Simulation summary

| Compound | Space group | Case | Theory | Enthalpy of formation [eV per atom] |
|---|---|---|---|---|
| BeTi2O3 | P-62m | - | r2SCAN+U | -2.5 |
| CaC6 | P63/mmc | - | DFT (r2SCAN) | -0.1 |
| MgHgAuAlO4 | P2/m | - | r2SCAN+rVV10 | -2.0 |
| Ti5Ge2N8 | R-3m | - | DFT (r2SCAN) | -1.3 |
| tolovkite (IrSSb) | P213, no. 198 | - | r2SCAN+D4 | -0.6 |
| AgBr6CuHgZn | C2, no. 5 | - | r2SCAN+rVV10 | -0.6 |
| CaO8ThV2 | I-4, no. 82 | - | r2SCAN+U | -3.1 |
| ReB3 | P63/mmc | - | DFT (r2SCAN) | 0.0 |
| O6Pt2Sn | Pm, no. 6 | - | hybrid DFT (HSE06) | -0.8 |
| KSb2Se4 | P-1 | - | r2SCAN+rVV10 | -0.6 |
| Ba3Cu3Ge20 | Pm-3n | - | r2SCAN+rVV10 | -0.2 |
| BiGaO3 | Pm, no. 6 | - | DFT (r2SCAN) | -1.7 |
| Cr3Os7C2 | P-6m2 | - | DFT (r2SCAN) | 0.1 |
| MgN16Sc6Ti8Zn | Pmm2, no. 25 | - | DFT (r2SCAN) | -1.9 |
| Ga2Al3SI9 | P1 | - | DFT (r2SCAN) | -0.7 |
| Mg3B5C | R32 | - | DFT (r2SCAN) | -0.2 |
| Ag3Br8Li3Pb | R-3m, no. 166 | - | r2SCAN+rVV10 | -1.0 |
| FNTi | Pmn21, no. 31 | spin-paired calculation | DFT (r2SCAN) | -2.4 |
| CdP2 | P43212, no. 96 | - | r2SCAN+rVV10 | -0.1 |
| CaTe4Y3 | Pm-3m, no. 221 | - | DFT (PBEsol) | -1.4 |
| Ba3SnTe | Pnma, no. 62 | - | DFT (r2SCAN) | -1.1 |
| CoAsTe | P213 | - | DFT (r2SCAN) | -0.2 |
| In4O6Y | I4/mmm, no. 139 | - | DFT (r2SCAN) | -2.0 |
| AlGeIr | P4mm, no. 99 | - | DFT (r2SCAN) | -0.4 |